At the HISS level, the V3Ag2 (110) surface (#139) (6.4 Å thick film) shows a calculated energy band gap of 0.00 eV.
According to DFT (PBEsol), Nb6Mo5Ti (#71) has a calculated energy band gap of 0.00 eV.